How well do first-principles methods describe DyCo4B4 (P42/nmc)?

Lattice constant a. Calculations give 5.002 Å with PBE. In the lab it is 5.026 Å (298 K).

Lattice constant c. Calculations give 6.972 Å with PBE. Measurements give 7.014 Å (298 K).